Crystal	Space group	System	Method	Remark	Result
CaxSr1−xSiO3 (x = 0.5)	P-1, no. 2	disordered solid solution	DFT-HSE06	-	calculated band gap with spin-orbit coupling 6.33 eV; calculated gap bowing 0.26 eV
CuMg2InS4	I-42m	Al on Mg's site	r²SCAN with HSE06 band edges	further charges may be stable	unpaired electrons (charge +1) 0.00; unpaired electrons (charge 0) 1